Computed values

An atomically thin sheet of Ca1 S5 Sn2 (space group Pmmn) (2 layers) was studied in r²SCAN+D3(BJ), where its effective mass of electrons equals 0.30 m_e.
Within PBEsol, Al1 Ga1 In1 P3 (space group Cmc21) is found to have an effective mass of electrons of 0.20 m_e.
ordered WS1.5Te0.5 (space group C2/m) was studied in HISS, where its effective mass of electrons equals 0.51 m_e.
CsKLi2Cd2O4 (space group Cm) was studied in MN12-L, where its effective mass of electrons equals 0.38 m_e.
Within HSE06, Ag1 Cd1 F6 La1 (space group P-6) is found to have an effective mass of electrons of 0.51 m_e.
C2 Si1 Ti1 (space group R3m) was studied in PBEsol, where its effective mass of electrons equals 0.83 m_e.
Within WC, ordered K3Zn0.5Cd0.5H5 (space group I-42m) is found to have an effective mass of electrons of 0.60 m_e.
Ba3 O8 Sr3 Ti1 (space group C2/m) was studied in r2SCAN (remark: doubtful: two programs disagree under PBEsol), where its effective mass of electrons equals 0.63 m_e.
Cs3RbPd2Se4 (space group Cm) was studied in r2SCAN, where its effective mass of electrons equals 0.99 m_e.
Within PBEsol, NaLiMnI2Br2 (space group C2) (remark: doubtful: two programs disagree under PBEsol) is found to have an effective mass of electrons of 6.92 m_e.
An atomically thin sheet of ordered Zr0.5Ti0.5S2 (space group P2/m) (2 layers) was studied in LDA (remark: doubtful: the gap is so narrow that the bands may be inverted), where its effective mass of electrons equals 0.43 m_e.
Al5 As6 In1 (space group P31m) was studied in LDA, where its effective mass of electrons equals 0.11 m_e.
Fe1 Ga1 H6 K1 (space group C2) was studied in mBJ, where its effective mass of electrons equals 1.68 m_e.
A sheet of H3OBr (space group R3m) (1 layer) was studied in rVV10, where its effective mass of electrons equals 0.51 m_e.
Within r²SCAN+D3(BJ)+SOC, Ba1 Sr2 Te3 (space group C2/c) (remark: doubtful) is found to have an effective mass of electrons of 0.37 m_e.
Within rVV10, a sheet of Te2As2S (space group R-3m) (1 layer) is found to have an effective mass of electrons of 0.09 m_e.
Ba2 H2 Te1 (space group I4/mmm) was studied in LDA, where its effective mass of electrons equals 0.40 m_e.
An atomically thin sheet of alpha-SnSe (space group Pnma) (2 layers) was studied in rev-vdW-DF2, where its effective mass of electrons equals 0.13 m_e.
Within r2SCAN, Al2 As1 B3 P4 (space group R3m) is found to have an effective mass of electrons of 0.40 m_e.
Within LDA, an atomically thin sheet of Ca1 O4 Sb2 (space group C2/m) (1 layer) (remark: doubtful) is found to have an effective mass of electrons of 1.11 m_e.
Within PBEsol, ordered Mg0.25Zn0.75S0.5Te0.25Se0.25 (space group Pm) is found to have an effective mass of electrons of 0.15 m_e.
Within r2SCAN, CsAcSSe (space group R3m) is found to have an effective mass of electrons of 0.58 m_e.
Al1 Ga1 S1 Te2 (space group Cc) was studied in r2SCAN, where its effective mass of electrons equals 0.47 m_e.
Within rVV10, Mo2 S10 Sn2 W1 (space group Cm) is found to have an effective mass of electrons of 1.05 m_e.
Within TASK, C3 Ga1 Ge2 N1 Si1 (space group Pm) is found to have an effective mass of electrons of 0.34 m_e.
ScAl5N6 (space group P31m) was studied in PBEsol, where its effective mass of electrons equals 0.98 m_e.
Ac4Cu4O4SeS3 (space group I4mm) was studied in PBEsol, where its effective mass of electrons equals 0.45 m_e.
Hf2 N2 Se1 (space group Immm) was studied in HLE16 (remark: doubtful), where its effective mass of electrons equals 0.50 m_e.
Within r2SCAN, Br4 I2 Rb2 Ti1 (space group C2/m) (remark: doubtful) is found to have an effective mass of electrons of 2.05 m_e.
Bi2 Sb4 Se4 Te5 (space group Cm) was studied in r²SCAN+D3(BJ) (remark: doubtful: the gap is so narrow that the bands may be inverted), where its effective mass of electrons equals 0.22 m_e.
Within PBEsol+D3, Al2 Ga4 S3 Te3 (space group Cm) is found to have an effective mass of electrons of 0.28 m_e.
Within PBEsol, Ag2 Ge1 In2 O6 (space group C2/m) is found to have an effective mass of electrons of 0.40 m_e.